Simulation summary

| Crystal | System | Theory | Remark | E_b = [n E_adatom/slab − E_cluster/slab − (n − 1) E_slab]/n [eV] | Energy cost of splitting off one atom as an isolated adatom [eV] | Formation energy per atom with respect to bulk metal [eV] | Mean adsorption energy per atom relative to free atoms (positive = exothermic) [eV] | Reaction energy for dissociation into adsorbed fragments of 2 and 2 atoms [eV] |
|---|---|---|---|---|---|---|---|---|
| Al_4 cluster adsorbed on Mo(110) | lowest form found, unreacted with the surface | r2SCAN+rVV10 | this method missed its lab check | 0.32 | 0.54 | -0.79 | 4.53 | 0.54 |